titanium niobium nitride (Ti7Nb2N9) (Fm-3m, cubic), element: N by r²SCAN => mean N 1s core-level shift due to screening -0.04 eV